compound; symmetry; case; theory; remark; result; expt.
splitting of the Si–O linkage of Si(NHSiH3)2(OH)-OSiH3 (a molecular model of silicon oxynitride) by a molecule of HF in aqueous media; -; 3 further explicit waters, etchant at 1 mol/L, associative path; PBE0-D3(BJ)/SMD//B3LYP-D4; "this method missed its lab check; the change with temperature is unreliable"; log10 of the Eyring rate constant per bond (s⁻¹) at 80 °C and 1 M etchant 3.0; -
polar orthorhombic (Pca21) ZrO2 with Ti on 12.5% of the cation sites; -; stress-free, one quasi-random Zr28Ti4O64 cell, single domain, axis 1 the long one and 3 along the polarization as counted from fluorite; r²SCAN; not checked against measurements; "e33 -2.67 C m⁻²; e31 -4.80 C m⁻²; e32 -3.28 C m⁻²; e15 -0.63 C m⁻²; e24 0.72 C m⁻²"; -
NbSi2; No. 181; (10-11) facet, outer planes as cut: Si/Si/Si/NbSi at depths of 0.0/0.1/0.7/1.2 Å; RPBE//rev-vdW-DF2; not checked against measurements; electron work function 4.86 eV; NbSi2 (P6222): work function = 4.34 eV
isolated Zr atom on suspended single-layer h-BN with a V_B defect whose 3 nearest-neighbour atoms are replaced by O; -; where it lands; r2SCAN+rVV10; this method missed its lab check; out-of-plane distance from the center plane of the sheet 1.77 angstrom; -
F atom transfer from adsorbed SiFI to the Si-terminated TaSi2(10-12) surface, leaving SiI*; -; -; rev-vdW-DF2; "this method missed its lab check; the surface itself rearranges"; reaction barrier measured from the adsorbed reactant 0.31 eV; -
the reaction NH3* + O* → NH2* + OH* on Al-terminated Al3Ta(110); -; -; harmonic transition-state theory on rev-vdW-DF2; this method missed its lab check on barriers; "log10 of the forward rate constant in s⁻¹ at 200 °C, per site at unit coverages 8.0; log10 of the forward rate constant in s⁻¹ at 300 °C, per site at unit coverages 8.6; log10 of the forward rate constant in s⁻¹ at 400 °C, per site at unit coverages 9.0; log10 of the reverse rate coefficient in s⁻¹ per surface site at 300 °C, for unit coverages of the reacting species 7.4"; -
hydroxylated monoclinic ZrO2(-111), with 4.5 bridging OH per nm²; -; "Cl atom (in C3H7Cl2Si; bonded to Si, and to Zr of the surface; Cl-Si 2.25 Å, Cl-surface Zr 2.73 Å) of reacted Si(nPr)Cl3 (split into C3H7Cl2Si (on O and Zr) and Cl (on Zr)), coverage 0.75 per nm²"; HSE06 ΔSCF on r2SCAN+rVV10 geometries; "its lab check passed, but had no case like this; other products may be lower"; Cl 2p3/2 XPS peak position on a binding-energy scale zeroed at the adsorbate-free surface's vacuum level and calibrated with one measured line 203.90 eV; -
amorphous InGaZnO_x (In/Ga/Zn molar ratio 3/1/2); -; "O atom (bonded to 1 In, 1 Ga and 2 Zn; 3.13 Å from the defect) at an O vacancy holding one H (charge +1; as H on metal; the missing O was bonded to 2 In and 2 Zn; nearest metals Zn at 1.9 Å, In at 2.1 Å, In at 2.9 Å, Zn at 3.1 Å and Ga at 3.1 Å)"; HSE06 on r2SCAN geometries; "such values missed their lab check; a learned potential made the glass; the sign means little, as η is near 1"; ¹⁷O quadrupolar coupling constant C_Q 3.47 MHz; -